Simulation summary

Ga3Al5As8 [P3m1], -2.4% biaxial strain in the (11-20) plane
functional: r²SCAN
electron effective mass m*: 0.15 m_e

ordered MgSn0.5Ge0.5O3 [R3]
functional: GGA-PBEsol
electron effective mass m*: 0.32 m_e

ordered SrHf0.5Ti0.5O3 [P4/mmm], -1.5% uniaxial strain along [100]
functional: GGA-PBE
electron effective mass m*: 0.61 m_e

ordered Sn0.25Ge0.25Si0.5O2 [Immm], +4.5% shear strain between [001] and [100]
functional: GGA-PBE
electron effective mass m*: 0.31 m_e

RbKAu6S4 [Cm], -0.75% uniaxial strain along [001]
functional: GGA-PBE
electron effective mass m*: 0.37 m_e

ordered Mg0.5Zn0.5O [Pmn21]
functional: GGA-PBE
electron effective mass m*: 0.28 m_e

CSi9 [I-4]
functional: GLLB-SC
remark: doubtful
electron effective mass m*: 0.28 m_e

tetragonal BaTiO3 [P4mm], +1% uniaxial strain along [100], other dimensions held
functional: r²SCAN
electron effective mass m*: 0.68 m_e
expt.: unstrained BaTiO3 (P4mm): electron mass = 6.5 m_e

Mg3SSe2 [P3m1]
functional: GGA-PBEsol
electron effective mass m*: 0.21 m_e

HfSi5N8 [Pm]
functional: vdW-DF-C09
remark: doubtful
electron effective mass m*: 0.95 m_e

Al3GaIn2N6 [P31m], P31m order with 33% unlike pairs
functional: GGA-PBE
electron effective mass m*: 0.17 m_e

SSc2SeTe, sheet
functional: LAK
electron effective mass m*: 1.07 m_e